{"formula": "wurtzite AlN", "sg": "P63mc", "case": "+3.38% shear strain between [11-20] and [1-100]", "xc": "HLE17", "conduction-band effective mass [m_0]": 0.33}
{"formula": "BeCdHgSe3", "sg": "P3m1", "case": "+1% biaxial strain in the (0001) plane, other dimensions held", "xc": "PBEsol", "remark": "doubtful: the gap is so narrow that the bands may be inverted", "conduction-band effective mass [m_0]": 0.04}
{"formula": "C4H8N12O6", "sg": "No. 14", "xc": "rVV10", "conduction-band effective mass [m_0]": 3.32}
{"formula": "AuGaSe2", "sg": "No. 166", "xc": "r2SCAN", "remark": "doubtful: the gap is so narrow that the bands may be inverted", "conduction-band effective mass [m_0]": 0.10}
{"formula": "wakefieldite (O4VY)", "case": "-1% biaxial strain in the (100) plane", "xc": "SCAN", "conduction-band effective mass [m_0]": 1.14}
{"formula": "Ge4Si3", "sg": "No. 12", "xc": "r2SCAN", "remark": "doubtful", "conduction-band effective mass [m_0]": 0.27}
{"formula": "Mg2CdSnO4", "sg": "Imm2", "xc": "SCAN", "remark": "doubtful", "conduction-band effective mass [m_0]": 0.85}
{"formula": "Ba2O5W", "sg": "No. 62", "case": "+2.25% shear strain between [001] and [100]", "xc": "PBEsol", "conduction-band effective mass [m_0]": 1.17}
{"formula": "C26H34N4", "sg": "No. 2", "case": "at 3 GPa", "xc": "rVV10", "remark": "doubtful: the cell isn't fully relaxed", "conduction-band effective mass [m_0]": 1.61}
{"formula": "As2Mg3", "sg": "No. 12", "xc": "r2SCAN", "conduction-band effective mass [m_0]": 0.33}
{"formula": "Ba2Cd4Si3GeO14", "sg": "Pm", "xc": "r2SCAN", "conduction-band effective mass [m_0]": 0.43}
{"formula": "C", "sg": "No. 12", "xc": "HSE06", "conduction-band effective mass [m_0]": 0.42, "experiment": "C (diamond, Fd-3m): electron mass = 0.386 m_e (single crystal, conductivity, time-resolved cyclotron resonance)"}
{"formula": "C4H20Cl6Ir2O6", "sg": "No. 2", "xc": "rev-vdW-DF2", "remark": "doubtful", "conduction-band effective mass [m_0]": 3.75}
{"formula": "C4H4TlI3N2", "sg": "No. 2", "case": "+1.5% uniaxial strain along [010], other dimensions held", "xc": "r2SCAN+D3(BJ)", "remark": "doubtful", "conduction-band effective mass [m_0]": 2.15}
{"formula": "Al2Be8CoIr", "sg": "No. 115", "case": "-1% uniaxial strain along [100]", "xc": "r2SCAN", "conduction-band effective mass [m_0]": 0.37}
{"formula": "Cd3MgSe6Zn2", "sg": "No. 8", "case": "-1.5% biaxial strain in the (001) plane", "xc": "PBEsol", "conduction-band effective mass [m_0]": 0.09}
{"formula": "BeZnTe2", "sg": "Pm", "case": "Pm order with 58% unlike pairs", "xc": "AM05", "conduction-band effective mass [m_0]": 0.39}
{"formula": "ScF3", "sg": "P63/mmc", "xc": "PBEsol", "conduction-band effective mass [m_0]": 3.18}
{"formula": "BaBiFSe2", "sg": "No. 129", "case": "+1% uniaxial strain along [110]", "xc": "HSE06", "conduction-band effective mass [m_0]": 0.15}
{"formula": "Ruddlesden-Popper Sr2TiO4", "sg": "I4/mmm", "xc": "PBEsol", "remark": "doubtful", "conduction-band effective mass [m_0]": 0.59}
{"formula": "BiCrBr6", "sg": "C2", "xc": "rVV10", "conduction-band effective mass [m_0]": 1.56}
{"formula": "HLuOSe", "sg": "No. 11", "xc": "HSE12s", "conduction-band effective mass [m_0]": 1.24}
{"formula": "Pb5Se4Te", "sg": "No. 87", "xc": "PBEsol", "conduction-band effective mass [m_0]": 0.12}
{"formula": "Cl4Si", "sg": "No. 217", "case": "at 1 GPa", "xc": "r2SCAN+D3(BJ)", "conduction-band effective mass [m_0]": 0.80}
{"formula": "NaK5P2", "sg": "P3m1", "xc": "HSEsol", "conduction-band effective mass [m_0]": 0.16}
{"formula": "ilmenite-type O3SiZn", "case": "+2.4% uniaxial strain along [0001]", "xc": "PBEsol", "conduction-band effective mass [m_0]": 0.33}
{"formula": "Be2Cd3STe4", "sg": "No. 8", "xc": "PBEsol+D3(BJ)", "conduction-band effective mass [m_0]": 0.13}
{"formula": "AlAsPTl", "sg": "No. 25", "xc": "r2SCAN", "conduction-band effective mass [m_0]": 0.05}
{"formula": "CH7F5N6O2S", "sg": "No. 2", "case": "at 3 GPa", "xc": "rVV10", "conduction-band effective mass [m_0]": 3.45}
{"formula": "Ag3KS2Se2Zr", "sg": "No. 35", "case": "+1% biaxial strain in the (001) plane", "xc": "PBEsol", "conduction-band effective mass [m_0]": 0.27}
{"formula": "Hf2S5Se3Zr2", "sg": "No. 6", "case": "+4.5% shear strain between [100] and [010]", "xc": "rev-vdW-DF2", "remark": "doubtful: the gap is so narrow that the bands may be inverted", "conduction-band effective mass [m_0]": 0.40}
{"formula": "HgMg3S4", "sg": "No. 25", "xc": "r2SCAN", "conduction-band effective mass [m_0]": 0.28}